Q: What does hybrid DFT (HSE06) give for a (100)-oriented surface of CrPd8 (I4/mmm) (16.4 Å film) (remark: not the ground state)?
A: The magnetic moment is 0.18 μB/atom.

Task: estimate the LAK result for AgAlS2 (P3m1).
Answer: median energy of the optical transitions 6.557 eV

Q: What does DFT (PBEsol) give for titanium-site vanadium (site 2 of 2) in CrN7Ti4Zr2 (I4/mmm) (25% V) (remark: not the ground state)?
A: The spin polarisation near the Fermi level is 4.48 %.

Q: What does r2SCAN+rVV10 give for the neutral bismuth vacancy (V(Bi)) (site 1 of 2) in Bi2GeMnS6 (R3) (30-atom cell, from the pure elements) (remark: not the ground state; doubtful: it includes the strain energy of another functional's geometry)?
A: The formation energy is 1.95 eV.

Q: What does N12-SX give for the (10-10) surface of Po (R-3m) (6.9 Å film) (remark: doubtful)?
A: The work function is 4.48 eV.

Task: estimate the DFT (PBEsol) result for cadmium-site tellurium (Te(Cd)) in cadmium indate (I4_1/amd) (1 in 4) (remark: doubtful).
Answer: net spin moment of the cell 0.111 μB and largest spin moment on one atom 0.023 μB

Q: What does DFT (r2SCAN) give for oxygen-site selenium (Se(O)) (site 3 of 4) in Ba2O4V (P2_1/c) (1 in 16)?
A: The calculated widest gap near the Fermi level is 2.191 eV and the calculated gap between filled and empty levels is 0.229 eV.

Q: What does HISS give for a (11-20)-oriented surface of AsPSc2 (R-3m) (9.4 Å film) (remark: doubtful: it includes the strain energy of another functional's geometry)?
A: The surface energy is 1.68 J/m2.

Q: What does v2-sregTM give for a (11-20)-oriented surface of Ba2MgSn6 (P-3m1) (10.4 Å film)?
A: The calculated band gap is 0.00 eV.

Task: estimate the B1WC result for the neutral silver vacancy (V(Ag)) in AgCl3Mg (P2_1/m) (40-atom cell).
Answer: calculated widest gap near the Fermi level 3.548 eV and largest spin moment on one atom 0.074 μB

Task: estimate the AM05 result for strontium-site lanthanum (La(Sr)) in O5SrTiV (C2/c) (1 in 4).
Answer: density of states within about 0.4 eV of the Fermi level 0.399 states/eV per atom, spin polarisation near the Fermi level 67.25 %, net spin moment of the cell 4.99 μB and largest spin moment on one atom 0.876 μB

Task: estimate the r2SCAN-L result for In5As2Sb3 (C2/m).
Answer: density of states within about 0.4 eV of the Fermi level 0.534 states/eV per atom

Task: estimate the TASK result for the neutral nitrogen vacancy (V(N)) (6-fold site) in N5Zr4 (C2/m) (27-atom cell).
Answer: density of states within about 0.4 eV of the Fermi level 0.245 states/eV per atom

Q: What does hybrid DFT (HSE06) give for hafnium-site vanadium in hafnium tritelluride (P2_1/m) (1 in 8) (remark: doubtful)?
A: The net spin moment of the cell is 0.697 μB.

Q: What does rev-vdW-DF2 give for a (001)-oriented surface of CN4Sc5 (I4/m) (9.0 Å film) (remark: doubtful: it includes the strain energy of another functional's geometry)?
A: The surface energy is 1.54 J/m2.

Q: What does HSE12s give for a (11-20)-oriented surface of Au2CaSn2Sr (P-3m1) (7.2 Å film)?
A: The work function is 3.82 eV.

Task: estimate the vdW-DF2 result for Cd3HgS3Se (Cm) (remark: doubtful: the gap is so narrow that the bands may be inverted).
Answer: hole mass (harmonic mean over directions) 0.120 m_e

Task: estimate the DFT (r2SCAN) result for a neutral As vacancy (site 3 of 4) in Al3As2Sb (Pm) (48-atom cell, from the pure elements).
Answer: formation energy 4.48 eV

Q: What does HSE12 give for magnesium-site aluminum (Al(Mg)) in MgO4V2 (I4_1/amd) (1 in 4) (remark: not the ground state)?
A: The net spin moment of the cell is 17 μB and the largest spin moment on one atom is 1.828 μB.

Task: estimate the DFT (PBEsol) result for the (001) surface of Ba2TaO4 (I4/mmm) (6.6 Å film).
Answer: density of states within about 0.2 eV of the Fermi level 0.474 states/eV per atom

Q: What does DFT-LDA give for a (10-10)-cut slab of Al2B6Mg (about 14 Å thick ({11-20} on the underlying hexagonal axes), with Ga for the outermost Al)?
A: The density of states within about 0.2 eV of the Fermi level is 0.179 states/eV per atom.

Task: estimate the DFT (r2SCAN) result for C3Hf2Nb2 (C2/m).
Answer: formation energy -0.90 eV/atom

Q: What does vdW-DF-cx give for GaNiPdTi (F-43m)?
A: The calculated band gap is 0.00 eV.

Task: estimate the HSE12 result for chalcopyrite CuInS2 (I-42d).
Answer: calculated band gap 1.71 eV
In experiments on CuInS2 (I-42d), the band gap is 1.54 eV (chalcopyrite, 298 K).

Task: estimate the EAM (force field) result for a (100)-oriented surface of Pd8W (I4/mmm) (8.2 Å film).
Answer: surface energy 1.65 J/m2

Q: What does DFT (r2SCAN) give for Hf10NiPd (C2/m) (remark: doubtful: the cell and its end members may not have kept one structure)?
A: The energy of mixing from Hf5Pd and Hf5Ni in the Cmmm structure is 7.388 meV/atom.

Task: estimate the LAK result for the neutral aluminum vacancy (V(Al)) in Al4BaSr (F-43m) (24-atom cell, from the pure elements) (remark: doubtful: it includes the strain energy of another functional's geometry).
Answer: formation energy 0.99 eV

Q: What does DFT-LDA give for a (10-11)-oriented surface of Se3Ti2 (R-3c) (10.3 Å film) (remark: doubtful: it includes the strain energy of another functional's geometry)?
A: The surface energy is 1.04 J/m2.

Q: What does r2SCAN+rVV10 give for silver-site magnesium (Mg(Ag)) (5-fold site) in triclinic silver dimolybdate (1 in 8) (remark: doubtful: it includes the strain energy of another functional's geometry)?
A: The substitution energy is -4.05 eV.

Task: estimate the hybrid DFT (HSE06) result for a neutral lanthanum interstitial (La(i)) in In3La9N2 (P-3m1) (28-atom cell).
Answer: density of states within about 0.4 eV of the Fermi level 0.637 states/eV per atom

Q: What does DFT-LDA give for B1 yttrium monosulfide?
A: The density of states within about 0.4 eV of the Fermi level is 0.442 states/eV per atom.

Task: estimate the Stillinger-Weber (force field) result for Cd3Se5Zn2 (Cm).
Answer: shear modulus (Hill average) 30.49 GPa, Young's modulus (Hill average) 78.02 GPa, Poisson's ratio (Hill average) 0.280, longitudinal speed of sound in a polycrystal 4.220 km/s, transverse speed of sound in a polycrystal 2.334 km/s and elastic Debye temperature 262.7 K